With r2SCAN, we obtain for ScRe2 on 4H-SiC(000-1) an interfacial energy σ of 0.94 J m-2. Calculations on the tetragonal NbIr(110)/orthorhombic BaPdS2(110) interface with r²SCAN+rVV10 yield a minimum interfacial distance of 2.31 angstrom and an interfacial dipole of 1.65 eV. With r²SCAN with HSE06 band edges, we obtain for the 3C-SiC(110)/NbRh interface (remark: this method failed its lab check) an n-SBH of 0.79 eV and a p-SBH of 1.43 eV. With r²SCAN+rVV10, we obtain for the trigonal nickel ditelluride (0001)/hexagonal molybdenum diselenide (0001) interface a minimum interfacial distance of 3.57 angstrom and an interfacial dipole of 0.02 eV. With r²SCAN+rVV10 with HSE06 band edges, we obtain for palladium(001) on a Sr-terminated strontium stannate (010) (orthorhombic perovskite type) substrate an n-SBH of 0.90 eV. With r2SCAN, we obtain for the InGaAs2(001)/palladium interface an interfacial energy σ of -0.88 J m-2. Calculations on Co(0001) on Ga2O3(010) (β-gallia structure) with r²SCAN+rVV10 with HSE06 band edges yield an n-SBH of 1.11 eV. Calculations on KTa0.25Nb0.75O3/NaTaO3 on KTa0.25Nb0.75O3(001) with a dielectric-dependent hybrid + SOC yield a band offset VBM(first layer) − VBM(second layer) of 0.090 eV, a calculated band gap of the first layer of 3.019 eV and a calculated band gap of the second layer of 4.054 eV. With r2SCAN, we obtain for the c-BN(001)/ZrNi interface an interfacial energy σ of 2.77 J m-2. With r²SCAN+rVV10 with HSE06 band edges, we obtain for the tetragonal TiAlN2(001) [rock salt (100)]/tetragonal SrTiN2(001) interface (remark: this method failed a lab check: a barrier's change between two metals on one substrate) an n-SBH of 0.13 eV and a p-SBH of 1.78 eV. With r²SCAN with HSE06 band edges, we obtain for Sc on Ge(111) an n-SBH of 0.32 eV and a p-SBH of 0.33 eV. With HSE06 + SOC, we obtain for the interface of In0.0625Ga0.9375As with germanium, (110) orientation, at the in-plane lattice constant of Ge (remark: this method failed a lab check: barrier for electrons) a band offset CBM(second layer) − CBM(first layer) of 0.051 eV. With r²SCAN with HSE06 band edges, we obtain for a SrTi/alumina gate stack (remark: a learned potential made the glass; doubtful) a p-SBH of 5.171 eV. Calculations on the c-BN(110)/triiron silicide interface with r2SCAN yield an interfacial energy σ of 4.08 J m-2. Calculations on cubic titanium nickel tin (110) covered by cubic calcium pyroniobate (110) with r²SCAN+rVV10 with HSE06 band edges yield a band offset VBM(film) − VBM(substrate) of -1.99 eV and a band offset CBM(film) − CBM(substrate) of 0.34 eV. With HSE06, we obtain for 4H silicon carbide (0001)A covered by hexagonal molybdenum disulfide (0001) (remark: this method missed its lab check) a band offset CBM(film) − CBM(substrate) of -1.31 eV.